hydroxylated α-cristobalite SiO₂(101) (single silanols, 4.9 OH/nm²), band of the Si-O stretch of O bonded to La and Si (the higher in wavenumber of 2 such; one mode per cell) at the reacting site before the step La-O-H* + HfCl4 → La-O-HfCl3* + HCl (earlier: LaCp3 binds at O-H and loses Cp as CpH, then H2O replaces the grafted group's Cp with OH, releasing CpH (twice)), 1.6 nm² per periodic cell
functional: r²SCAN+rVV10
remark: such values missed their lab check in r2SCAN+rVV10; other bonds also changed, which the equation doesn't show
harmonic normal-mode frequency: 1084 cm⁻¹
harmonic band position after H → D exchange: 1082 cm⁻¹